We ran r2SCAN meta-GGA on a neutral N vacancy in Zr15SbO7N17 in P1, #1 and found that its vacancy-induced change in total magnetic moment is 1 μB.

We ran r2SCAN meta-GGA on a neutral Fe vacancy in FeCo3Pt2 in Cmmm, #65 and found that its vacancy-induced change in total magnetic moment is -2.38 μB.

When a neutral N vacancy in Li32Hf16AsN31 in P3m1 is calculated with r2SCAN meta-GGA, the vacancy-induced change in total magnetic moment is 0.00 μB.

We ran r2SCAN+rVV10 on a neutral Ge vacancy in Ag2MgGeSe4 in P-42m, #111 and found that its vacancy-induced change in total magnetic moment is 0.00 μB.

When a neutral Se vacancy in LiMoSe2 in P-1, #2 is calculated with r2SCAN+rVV10, the vacancy-induced change in total magnetic moment is 0.00 μB.

When a neutral Fe vacancy in Fe35Ga2Al7Si26 in R-3, #148 is calculated with r2SCAN meta-GGA, the vacancy-induced change in total magnetic moment is 0.55 μB.

We ran r2SCAN meta-GGA on a neutral O vacancy in orthorhombic calcium titanium oxide and found that its vacancy-induced change in total magnetic moment is 0.00 μB.

When a neutral Hg vacancy in ordered Hg0.5Cd0.5Te in I-42d, #122 is calculated with r2SCAN+rVV10, the vacancy-induced change in total magnetic moment is 0.00 μB.

When a neutral O vacancy in alpha-lithium metaaluminate in R-3m, #166 is calculated with r2SCAN meta-GGA, the vacancy-induced change in total magnetic moment is 0.00 μB.

When a neutral S vacancy in Ba2Sr6YbS9 in P-31m is calculated with r2SCAN+rVV10, the vacancy-induced change in total magnetic moment is 0.25 μB.

When a neutral Mn vacancy in MnRuGa2 in I4/mmm, #139 is calculated with r2SCAN meta-GGA, the vacancy-induced change in total magnetic moment is 4.45 μB.

When a neutral Mn vacancy in MnNi3Al4 in R-3m is calculated with r2SCAN meta-GGA, the vacancy-induced change in total magnetic moment is 3.84 μB.